{"formula": "H-covered Si(001)-2×1, strained by −3.0% in its plane", "case": "neutral Ga atom on Si's site, 2.22 nm² cell", "xc": "rev-vdW-DF2//r²SCAN+rVV10", "remark": "r2SCAN+rVV10 missed its lab check", "segregation energy from the ninth atomic layer to the sixth atomic layer (negative if favourable) [eV]": 0, "segregation energy from the ninth atomic layer to the top atomic layer, with that site's H gone to the gas as ½ H2 (negative if favourable) [eV]": -0.05}
{"formula": "hydrogen-passivated germanium (001) surface with 2×1 periodicity", "case": "neutral Pb atom on Ge's site, surface supercell of 1.28 nm²", "xc": "r²SCAN+rVV10", "remark": "this method missed its lab check", "segregation energy from the ninth atomic layer to the sixth atomic layer (negative if favourable) [eV]": -0.01}